First-principles data

Calculations on GdMgRuB$_{6}$ [Pbam, No. 55] with r2SCAN meta-GGA yield a volume per atom of 10 A^3/atom.
With r2SCAN meta-GGA, we obtain for Ta5N6 [P63/mcm] a shear modulus μ of 178 GPa and a Young's modulus of elasticity of 449 GPa.